Computed values

Q: What does AMSET (on r²SCAN's bands) give for monoclinic Ca2Pb3O8 (C2/m)?
A: The electron mobility in the photodiode is 102.0 cm2/V·s and the μ_p in the photodiode is 2.4 cm2/V·s.

Task: estimate the AMSET (on r²SCAN's bands) result for orthorhombic Ag2CrO4 (Pnma).
Answer: electron mobility in the photodiode 0.8 cm2/V·s and μ_p in the photodiode 0.3 cm2/V·s

Q: What does AMSET (on r²SCAN's bands) give for cubic LaPtBr (P2_13) (wavelength: 530, thickness: 600, diameter: 10, bias: 0.5, gap: HSE06, bands: semilocal)?
A: The electron mobility in the photodiode is 4.3 cm2/V·s and the μ_p in the photodiode is 2.6 cm2/V·s.

Q: What does AMSET (on HSE06's bands) give for monoclinic Mg2HgTe3 (Cc)?
A: The electron mobility in the photodiode is 165.5 cm2/V·s and the μ_p in the photodiode is 18.3 cm2/V·s.